DFT results

Within r²SCAN, Ca2IrPd3Ga4 (P-4m2) is found to have a size of the Ir NMR quadrupolar coupling CQ of 285 MHz and a highest nuclear quadrupole resonance frequency of iridium of 142 MHz.